Computed values

compound; system; functional; remark; result
deprotonation of [Ba(C2O4)(H2O)8] in water to give [Ba(C2O4)(OH)(H2O)6]⁻, H2O and H⁺; ligand, in any protonation state: oxalate; ωB97M-V/SMD//B3LYP-D4 with 12 explicit outer waters; "this method missed its lab check; the method's mean absolute error on like measurements is 1.6 log units"; "negative base-10 logarithm of the acid dissociation constant at 25 °C 15.7; standard reaction Gibbs energy at 25 °C 89.9 kJ mol⁻¹"
aqueous equilibrium [Pb(C2H5O7P2)(H2O)3]⁻ ⇌ [Pb(C2H4O7P2)(H2O)]²⁻ + 2 H2O + H⁺; ligand, in any protonation state: 1-hydroxyethane-1,1-diphosphonate; ωB97M-V/C-PCM//B3LYP-D4 with no outer waters and a literature proton hydration energy; the same calculation in ωB97M-V/SMD missed its lab check; negative base-10 logarithm of the acid dissociation constant at 25 °C 5.9
the aqueous equilibrium [Ru(C2HO4)(H2O)5]⁺ ⇌ [Ru(C2O4)(H2O)4] + H2O + H⁺; ligand, in any protonation state: oxalate; PBE0-D3(BJ)/SMD//B3LYP-D4 with no outer waters and a literature proton hydration energy; "the same calculation in ωB97M-V/SMD missed its lab check; the method's mean absolute error on like measurements is 4.1 log units"; negative base-10 logarithm of the acid dissociation constant at 25 °C 0.0
acid dissociation [Ti(C6H4O2)2(H2O)2] ⇌ [Ti(C6H4O2)2(OH)(H2O)]⁻ + H⁺ in water; ligand, in any protonation state: catecholate; r2SCAN-D4/SMD//B3LYP-D4 with 12 explicit outer waters; "the same calculation in ωB97M-V/SMD missed its lab check; the method's mean absolute error on like measurements is 2.6 log units"; negative base-10 logarithm of the acid dissociation constant at 25 °C 1.0
acid dissociation [Mg(C2H7O7P2)(H2O)4]⁺ ⇌ [Mg(C2H6O7P2)(H2O)4] + H⁺ in water; ligand, in any protonation state: 1-hydroxyethane-1,1-diphosphonate; r2SCAN-D4/SMD//B3LYP-D4 with no outer waters and a literature proton hydration energy; "the same calculation in ωB97M-V/SMD missed its lab check; the method's mean absolute error on like measurements is 4.0 log units"; negative base-10 logarithm of the acid dissociation constant at 25 °C -0.4
acid dissociation [Sn(CH3N5)(OH)(H2O)2]⁺ ⇌ [Sn(CH2N5)(OH)(H2O)2] + H⁺ in water; ligand, in any protonation state: 5-aminotetrazolate; ωB97M-V/SMD//B3LYP-D4 with no outer waters and a literature proton hydration energy; "this method missed its lab check; the method's mean absolute error on like measurements is 4.1 log units"; "negative base-10 logarithm of the acid dissociation constant at 25 °C 3.9; standard reaction Gibbs energy at 25 °C 22.0 kJ mol⁻¹"
acid dissociation [Sn(C2H9N2)(OH)(H2O)3]²⁺ ⇌ [Sn(C2H8N2)(OH)]⁺ + 3 H2O + H⁺ in water; ligand, in any protonation state: ethylenediamine; r2SCAN-D4/SMD//B3LYP-D4 with no outer waters and a literature proton hydration energy; "the same calculation in ωB97M-V/SMD missed its lab check; the method's mean absolute error on like measurements is 4.0 log units"; negative base-10 logarithm of the acid dissociation constant at 25 °C -2.0
H⁺ release from [Cr(NH2OH)(H2O)5]³⁺ to form [Cr(NH2OH)(OH)(H2O)4]²⁺ in aqueous solution; ligand, in any protonation state: hydroxylamine; PBE0-D3(BJ)/SMD//B3LYP-D4 with no outer waters and a literature proton hydration energy; "the same calculation in ωB97M-V/SMD missed its lab check; the method's mean absolute error on like measurements is 4.1 log units"; negative base-10 logarithm of the acid dissociation constant at 25 °C -2.6